DFT results

Within r2SCAN+rVV10, cubic Nd3InN [Pm-3m] is found to have an enthalpy of formation of -0.9 eV atom⁻¹.
Within r2SCAN, the (001) face-centered cubic iridium surface (3.8 Å thin film) is found to have a γ_surf of 3.1 J m-2.